When NaSi2N3 (space group Cmc21) is calculated with a fit to the RPA's screening (on r2SCAN's bands), the inverse range of the screening is 1.41 Å⁻¹. We ran a fit to the RPA's screening (on r2SCAN's bands) on SmZrO2N (space group Pmn21) and found that its inverse range of the screening is 1.41 Å⁻¹.